## Bi2Te (P-3m1), Sb substituting for Bi (site 2 of 3), 1 in 24
SOGGA results
remark: doubtful: it includes the strain energy of another functional's geometry
substitution energy E_sub: 0.3 eV

## K2TeBr6 (P21/c), S substituting for Br (site 2 of 3), 1 in 24
vdW-DF-cx results
remark: doubtful: it includes the strain energy of another functional's geometry
substitution energy E_sub: 2.4 eV

## BiAlF6 (R-3), Hf substituting for Bi, 1 in 4
r2SCAN results
substitution energy E_sub: -3.6 eV

## GaAl3As3Sb (Amm2), Sn substituting for Al (next to 2 As and 2 Sb), 1 in 12
HSE06 results
remark: doubtful: it includes the strain energy of another functional's geometry
substitution energy E_sub: 1.8 eV

## full-Heusler MnCo2Si, point defect Ca_Co, 1 in 16
HSE06 results
remark: doubtful: it includes the strain energy of another functional's geometry
substitution energy E_sub: 4.4 eV

## Mn5Ir (#189), point defect Zn_Mn (next to 2 Ir and 10 Mn), 1 in 30
r2SCAN results
remark: doubtful: the reference from which the result counts may be unsound
substitution energy E_sub: 0.2 eV

## SrGeP2O8 (#12), point defect Ga_Ge, 1 in 4
r2SCAN results
substitution energy E_sub: 1.3 eV

## Ni3Sn-type Ti3In, point defect Pd_In, 1 in 6
r2SCAN results
substitution energy E_sub: 0.4 eV